DFT results

DFT (PBE) run on Sn₂AlTaO₆ in P4/mmm finished: formation energy = -2.09 eV/atom
rev-vdW-DF2 run on CsTaS₃ in P6₃mc, biaxially strained by +2% in the (0001) plane, cell otherwise fixed finished: computed band gap = 0.52 eV
WC run on ZrW2TiSi4 in Pm, -1.5% biaxial strain in the (001) plane finished: density of states within about 0.2 eV of the Fermi level = 0.693 states/eV per atom
DFT-LDA run on PtPdGe₂ in P2₁/m, -3% [010] uniaxial strain finished: computed band gap = 0.00 eV
DFT (PBE) run on YCdSn₂ in Amm2 finished: volume = 27.8 Å³/atom
MACE-MPA-0 (machine-learned potential) run on HfNb₅N₆ in C2/m, -1.2% [100] uniaxial strain finished: energy relative to the unstrained cell = 1.064 meV/atom, uniaxial stress, positive in tension = -2.535 GPa
HSE06 hybrid DFT run on Sc₂In₂GaN₅ in R3m, +3% [0001] uniaxial strain finished: computed band gap = 1.93 eV
DFT (PBE) run on MgZnNI in R3m, P = 16 GPa finished: change in volume = -15.52 %